Simulation summary

FeCo4Ni8 in C2/m, at 2 GPa by HSE06 -> calculated band-gap energy 0.0 eV
orthorhombic GeSi5 in C222, +3% (001) biaxial strain, out-of-plane dimension fixed by HSE06 -> CBM effective mass 0.26 m_0
tetragonal Pt4Rh5 in I4/mmm, uniaxial strain ∥ [110]: +0.75% by r²SCAN -> D(E) averaged from about 0.2 eV below to about 0.2 eV above EF 1.690 states/eV per atom, ΔE vs. the undeformed cell 0.636 meV per atom, stress along the uniaxial loading direction (positive for tension) 1.915 GPa
tetragonal Ga2Al4FeSc2 in I4/mmm by r²SCAN -> D(E) averaged from about 0.2 eV below to about 0.2 eV above EF 0.470 states/eV per atom, polycrystalline shear modulus in the Voigt-Reuss-Hill approximation 55.54 GPa, E_VRH 139.4 GPa, single-crystal elastic constant C11 174.1 GPa, single-crystal elastic constant C12 52.86 GPa, single-crystal elastic constant C13 52.91 GPa
antifluorite potassium chlorostannate, ε_biax = -2% in the (001) plane by PBEsol -> calculated band-gap energy 2.2 eV
rhombohedral TaLaBa2O6 in R-3 by DD-r2SCANH -> calculated minimum direct band gap 6.033 eV
L12 Pt3Ti, uniaxial strain ∥ [110]: -3% by vdW-DF3-opt2 -> Fermi velocity averaged over the Fermi surface 2.468 10⁵ m/s
tetragonal HgCd2Se3 in I4/mmm by PBEsol -> cell volume per atom 23 Å³ per atom
orthorhombic NiPt4RuSi4 in Amm2, uniaxial strain ∥ [100]: +1% by PBEsol -> D(E) averaged from about 0.2 eV below to about 0.2 eV above EF 0.468 states/eV per atom, ΔE vs. the undeformed cell 0.807 meV per atom, stress along the uniaxial loading direction (positive for tension) 1.839 GPa
tetragonal Zr2Sr3Se7 in I4/mmm by PET-OMat-S (machine-learned potential) -> formation energy from the elements -1.5 eV per atom
triclinic C6H6N2O2Se in P-1 by r2SCAN+D3(BJ) -> reciprocal of the direction-averaged inverse hole effective mass 2.840 m_0
monoclinic Au3Cu5Co2Fe2 in Cm, ε_biax = -1% in the (001) plane by PBEsol -> cell volume per atom 13 Å³ per atom
tetragonal Pt3CoY2Si4 in P-4m2 by r²SCAN -> S-wave velocity of the polycrystalline material 2.621 km s⁻¹, Debye characteristic temperature from elastic data 342.4 K
tetragonal Co2ZrGe3 in I4/mmm by r²SCAN -> cell volume per atom 15 Å³ per atom
tetragonal Ni2Pt4PdMnFe4 in P4mm by PET-OMat-S (machine-learned potential) -> polycrystalline shear modulus in the Voigt-Reuss-Hill approximation 75.41 GPa, E_VRH 198.0 GPa, single-crystal elastic constant C11 291.4 GPa, single-crystal elastic constant C12 81.93 GPa, single-crystal elastic constant C13 148.5 GPa, single-crystal elastic constant C33 248.5 GPa
trigonal ordered Sn0.75Si0.75Ge0.5C in P3m1, at 2 GPa by rVV10 -> cell volume per atom 17 Å³ per atom